Computed values

MgNi2In2 (P-3m1, trigonal) was studied in r²SCAN, where its absorption cross section per particle volume (C_abs/V) for a small sphere immersed in water, 400 to 700 nm equals 16 μm²/μm³ and its absorption cross section per particle volume (C_abs/V) for a small sphere immersed in water, 700 to 1350 nm equals 9.4 μm²/μm³.